First-principles data

Task: estimate the r2SCAN result for La$_2$Rh$_4$PdSb$_3$ (space group P$\bar{4}$m2, #115).
Answer: reflectance (450 nm) 43 %, reflectance (550 nm) 46 %, reflectance (633 nm) 50 % and reflectance (650 nm) 50 %

Task: estimate the r²SCAN+rVV10 result for Bi$_2$CuScSe$_5$ (space group Cmc2$_1$, #36).
Answer: volume 25.0 Å³ per atom

Q: What does r²SCAN+U give for K$_3$Mg$_2$CoF$_9$ (space group P$\bar{3}$m1, #164)?
A: The energy of formation is -3.29 eV per atom.

Task: estimate the HSE06 result for K$_2$Pd$_3$S$_4$ (space group Fddd, #70).
Answer: calculated band gap 2.20 eV